First-principles data

## PbCdSnTe3 (Imm2), (010) surface, 6.3 Å film
r²SCAN results
electron affinity: 3.94 eV